Ir3Si5 (P2_1/c, No. 14)
functional: DFT (r2SCAN)
enthalpy of formation: -0.67 eV per atom

SrBi0.5Sb1.5O6 (P-31m), random alloy
functional: DFT (r2SCAN)
enthalpy of formation: -1.93 eV per atom

Sn3GeO8 (Immm, No. 71)
functional: DFT (r2SCAN)
enthalpy of formation: -1.82 eV per atom

Y6WO12 (R-3)
functional: DFT (r2SCAN)
enthalpy of formation: -3.63 eV per atom
measured: formation enthalpy = -6694 kJ/mol, or -3.6515 eV/atom